Computed values

* rhombohedral Sb2Te3 (R-3m), Pd on Sb's site: HSE06 minimum Pd–Te interatomic distance in charge state -1 2.67 Å, displacement of Pd from the lattice site in charge state -1 0.21 Å, minimum Pd–Te interatomic distance in charge state -3 2.63 Å, displacement of Pd from the lattice site in charge state -3 1.66 Å